Simulation summary

crystal  case  functional  remark  result
TDMAHf on a bare platinum (111) surface  not dissociated, surface concentration 0.94E14 cm-2  r2SCAN+rVV10  -  d_min(Hf_ads-Pt_surf) 2.80 Å; d_min(N_ads-Pt_surf) 2.09 Å; largest change in Hf-N bond length on adsorption 0.311 Å; largest change in C-N bond length on adsorption 0.025 Å; largest change in C-H bond length on adsorption -0.011 Å
Si occupying Ti sites at the (011) twin plane in C54 TiSi2  coverage of 0.88 solute atoms per nm², with c the longest axis and a the shortest  PBEsol  not checked against measurements  minimum E_seg with respect to an equivalent bulk TiSi2 site (negative if bound) -0.80 eV